Simulation summary

Crystal  Space group  Theory  Result
CoRhGe  P4/nmm, tetragonal  DFT-r2SCAN  bulk resistivity times mean free path along the axis where the product is largest 41.7 ×10⁻¹⁶ Ω m²; spin polarization P of the electric current 42 %
Sc4Rh2Ir  R-3m  DFT-r2SCAN  electric field gradient (EFG) V<sub>zz</sub> at rhodium nuclei -1.84 ×10²¹ V/m²; asymmetry parameter of the electric field gradient at Rh 0.00
InGeAsS  P3m1  r2SCAN+rVV10  electric field gradient (EFG) V<sub>zz</sub> at sulfur nuclei -3.92 ×10²¹ V/m²; asymmetry parameter of the electric field gradient at S 0.00; S quadrupolar coupling constant C<sub>Q</sub> (absolute value) 6.58 MHz; frequency of the uppermost S NQR line 3.29 MHz
InPoI  P2<sub>1</sub>/c, monoclinic  r2SCAN+rVV10  electric field gradient (EFG) V<sub>zz</sub> at indium nuclei -5.13 ×10²¹ V/m²; asymmetry parameter of the electric field gradient at In 0.46; In quadrupolar coupling constant C<sub>Q</sub> (absolute value) 95.8 MHz; frequency of the uppermost In NQR line 15.7 MHz; electric field gradient (EFG) V<sub>zz</sub> at polonium nuclei -26.2 ×10²¹ V/m²; asymmetry parameter of the electric field gradient at Po 0.64
Y2NiF8  C2/m  r2SCAN+U  G 40.8 GPa; tensile modulus 107 GPa; Poisson's ratio 0.32; density ρ 4.51 g/cm^3; incompressibility K 95.5 GPa; A^U 3.7
CdGeTeO<sub>6</sub>  P-31c, trigonal  r2SCAN+SOC  VB spin splitting 0.00 meV; VB spin-splitting coefficient α 0.00 eV Å; spin-orbit-induced spin splitting in the conduction band 0.00 meV; conduction-band spin-splitting coefficient α 0.00 eV Å
RbNpTiO<sub>5</sub>  C2/c, monoclinic  DFT-r2SCAN  formation energy relative to the convex hull 77 meV atom⁻¹; crystal binding energy relative to isolated atoms 6.06 eV atom⁻¹; density ρ 5.53 g/cm^3; energy of formation including the spin-orbit interaction -3.082 eV atom⁻¹
SrTiIr  P4/nmm, tetragonal  DFT-r2SCAN  magnetic moment 0.00 μB/atom
Ag<sub>3</sub>Cl<sub>3</sub>F  Cmcm, orthorhombic  r2SCAN+rVV10  atomic volume 20.5 A^3/atom
GdTeCl  P4/nmm, tetragonal  r2SCAN+rVV10  average Bader volume per Gd atom 17.4 Å^3; average Bader volume per Te atom 37.3 Å^3; average Bader volume per Cl atom 22.3 Å^3
RhSbSe  Pmn2<sub>1</sub>, orthorhombic  DFT-r2SCAN  atomic volume 20.8 A^3/atom
bismuth octaborate  P2<sub>1</sub>, monoclinic  r2SCAN shifted to the HSE06 gap  n (E ∥ b, λ = 589 nm) 1.71; real part of the refractive index at 589 nm with the electric field 25° off the a axis 1.71; n (λ = 589 nm, E at 10° to c) 1.79